Calculated properties

CdI2-type I2Mg (#164)
functional: r²SCAN with the gap of HSE06, with independent particles
n_max at 1310 nm: 2.13

alpha-Cl2Zn, gap: G0W0, wavelength: 1310, height: 262
functional: r²SCAN with the gap of G0W0 from r²SCAN, with independent particles
n_max at 1310 nm: 1.69

Be2MgN2 (#164)
functional: r²SCAN with the gap of HSE06, with independent particles
n_max at 1310 nm: 2.09